Calculated properties

Formula; Case; Theory; Remark; Result
Mo(N(CH3)2)2 adsorbed on Si-terminated tetragonal MoSi2(112); -; r2SCAN+rVV10//rev-vdW-DF2; the same calculation in rev-vdW-DF2 missed its lab check; formation energy taking Mo(s), CH4(g), NH3(g) and H2(g) as the reference states 1.56 eV
Ni/Si-terminated NiSi(111) with adsorbed Ni(CO); -; r2SCAN+rVV10//rev-vdW-DF2; the same calculation in rev-vdW-DF2 missed its lab check; formation energy taking Ni(s), CH4(g), H2O(g) and H2(g) as the reference states 0.52 eV
Ru(10-11) with adsorbed CH3NC(CH2)NCH3; -; rev-vdW-DF2; this method missed its lab check; formation energy taking CH4(g), NH3(g) and H2(g) as reference states 2.49 eV
SiCl2F* on TiSi2(131) (C54 phase, Si/Ti termination, cell with a < b < c); -; r2SCAN+rVV10//rev-vdW-DF2; "the same calculation in rev-vdW-DF2 missed its lab check; some starts fell apart, so it may be short-lived"; formation energy referenced to gas-phase HF, SiH4, HCl and H2 -4.91 eV
hydrogen adatom on the (111) face of rhodium with a pre-existing C5H5 adlayer of 1.3 rings per nm²; 1.57 nm² cell; optB88-vdW//rev-vdW-DF2; the same calculation in rev-vdW-DF2 missed its lab check on clean surfaces; ΔEf (vs. H2(g)) -0.46 eV
O interstitial in an amorphous In-Zn mixed oxide (In:Zn = 5:1 by moles of metal); at a site where it rests at charge 0 as a peroxide ion, with O bonded to In at 2.19 Å, In at 2.20 Å, In at 2.64 Å, and O bonded to In at 2.13 Å, In at 2.29 Å, Fermi level at the conduction band minimum, against ½O2; DD-PBE0; "a learned potential made the glass; not checked against measurements, and a related check on crystals missed; one site in one model"; energy of formation for charge state -2 -0.26 eV
Al/Sc-terminated Al3Sc(111) with adsorbed Al(C2H5)Cl; -; rev-vdW-DF2; this method missed its lab check; formation energy taking Al(s), CH4(g), HCl(g) and H2(g) as the reference states -1.00 eV
single water molecule incorporated molecularly or as two hydroxyl groups in amorphous indium gallium zinc oxide (In:Ga:Zn = 2:3:1); at a site beside a void where it rests at charge 0 as two hydroxyls, with O bonded to Ga at 1.85 Å, Ga at 2.09 Å, and O bonded to Ga at 1.91 Å, Zn at 2.09 Å, Fermi level at the conduction band minimum, against water vapour; HSE06 (relaxed in HSE06); "a learned potential made the glass; not checked against measurements, and a related check on crystals missed; without dispersion; one site in one model; the glass itself moved as HSE06 relaxed it"; energy of formation for charge state 0 -0.54 eV
CH2C(O)CHC(CH2)O adsorbed on Mo(111); -; r2SCAN+rVV10//rev-vdW-DF2; the same calculation in rev-vdW-DF2 missed its lab check; formation energy taking CH4(g), H2O(g) and H2(g) as reference states 3.03 eV
Ru(CO)2 surface species on a RuAl(100) slab with aluminum termination; -; rev-vdW-DF2; this method missed its lab check; formation energy taking Ru(s), CH4(g), H2O(g) and H2(g) as the reference states 2.45 eV
surface-bound Al(CH3CH(CH2)CH3) on CoAl (110), Al/Co-terminated; -; RPBE//rev-vdW-DF2; the same calculation in rev-vdW-DF2 missed its lab check; E_form (ref. Al(s), CH4(g), H2(g)) 1.93 eV
CHCHCHCCH surface species on a NiSi2(111) slab with silicon termination; -; r2SCAN+rVV10//rev-vdW-DF2; the same calculation in rev-vdW-DF2 missed its lab check; formation energy ΔEf with respect to gaseous CH4 and H2 6.95 eV
Ir(111) with adsorbed Ir(PF3)3; -; r2SCAN+rVV10//rev-vdW-DF2; "the same calculation in rev-vdW-DF2 missed its lab check; some starts fell apart, so it may be short-lived"; formation energy taking Ir(s), HF(g), PH3(g) and H2(g) as the reference states -9.23 eV
interstitial molecular O2 in amorphous In-Ga-Zn-O with In:Ga:Zn of 3:2:1; at a site beside a void where it rests at charge 0 as a triplet O2 molecule, with O bonded to Zn at 2.36 Å, and O bonded to no metal, Fermi level at the conduction band minimum, against O2 gas; HISS; "a learned potential made the glass; not checked against measurements, and a related check on crystals missed; without dispersion; one site in one model"; "energy of formation for charge state 0 1.16 eV; energy of formation for charge state -1 0.03 eV; energy of formation for charge state -2 -0.93 eV"
interstitial O in amorphous In-Zn oxide (In:Zn = 1:5); at a site where it rests at charge 0 as a peroxide ion, with O bonded to Zn at 1.99 Å, Zn at 2.01 Å, Zn at 2.30 Å, and O bonded to Zn at 1.96 Å, Zn at 2.05 Å, Fermi level at the conduction band minimum, against ½O2; HISS; "a learned potential made the glass; not checked against measurements, and a related check on crystals missed; one site in one model"; "energy of formation for charge state 0 0.70 eV; energy of formation for charge state -2 -0.81 eV"
F interstitial in low-density amorphous InGaZnO4 (5.53 g/cm³); at a site where it rests at charge -1 as a fluoride ion, with F bonded to Zn at 1.97 Å, In at 2.29 Å, Zn at 2.38 Å, Fermi level at the conduction band minimum, against ½F2; HSE06; "a learned potential made the glass; not checked against measurements; one site in one model"; energy of formation for charge state -1 -3.01 eV
N on O's site in amorphous In-Zn oxide (In:Zn = 1:1); mean over sites, Fermi level at the conduction band minimum, against ½N2 and ½O2; r²SCAN; "a learned potential made the glass; not checked against measurements, and a related check on crystals missed; a single hole may be bound too weakly"; energy of formation for charge state 0 4.60 eV
F dopant at the O site of amorphous Ga-Zn-O with cation ratio Ga:Zn = 2:1; at an O site originally bonded to Ga at 1.85 Å, Ga at 1.92 Å, Zn at 2.20 Å, Zn at 2.24 Å, Fermi level at the conduction band minimum, against ½F2 and ½O2; HSE06 (relaxed in HSE06); "a learned potential made the glass; not checked against measurements; one site in one model; may include the glass's own relaxation; includes a lasting rearrangement of the glass"; energy of formation for charge state -1 1.21 eV
F occupying the oxygen site in amorphous 5:1:3 In-Ga-Zn oxide; mean over sites, Fermi level at the conduction band minimum, against ½F2 and ½O2; HSE06 (relaxed in HSE06); "a learned potential made the glass; not checked against measurements; some sites trap no further electrons; some of its traps are shallow in r2SCAN, and may ionise in a larger cell"; energy of formation for charge state -1 0.84 eV
self-trapped holes (a peroxide at charge +2) in amorphous In-Ga-Zn oxide (In:Ga:Zn = 1:4:1); mean over sites at the top of the valence band, Fermi level at the conduction band minimum, against the perfect film; HSE06 (relaxed in HSE06); "a learned potential made the glass; not checked against measurements, and a related check on crystals missed"; "energy of formation for charge state +2 4.14 eV; energy of formation for charge state +1 2.40 eV"
O interstitial in an amorphous In-Ga mixed oxide (In:Ga = 2:1 by moles of metal); at a site where it rests at charge 0 as a peroxide ion, with O bonded to Ga at 1.98 Å, In at 2.26 Å, and O bonded to In at 2.22 Å, In at 2.24 Å, Fermi level at the conduction band minimum, against ½O2; DD-PBE0; "a learned potential made the glass; not checked against measurements, and a related check on crystals missed; one site in one model"; "energy of formation for charge state 0 0.95 eV; energy of formation for charge state -2 -1.22 eV"
surface-bound Co(CH3CH(CH3)NCHCNCH(CH3)CH3) on CoSi (100), Co/Si-terminated; -; rev-vdW-DF2; this method missed its lab check; formation energy taking Co(s), CH4(g), NH3(g) and H2(g) as the reference states 6.02 eV
SiN(C(CH3)(NCH3))(CH3) on the Ni-terminated δ-Ni2Si(100) surface (b < a < c); -; r2SCAN+rVV10//rev-vdW-DF2; "the same calculation in rev-vdW-DF2 missed its lab check; the surface itself rearranges"; formation energy referenced to gas-phase CH4, NH3, SiH4 and H2 2.56 eV
Ta(CH3NCH2) adsorbed on N-terminated ε-TaN(10-11); -; optB88-vdW//rev-vdW-DF2; the same calculation in rev-vdW-DF2 missed its lab check; formation energy taking Ta(s), CH4(g), NH3(g) and H2(g) as the reference states 1.05 eV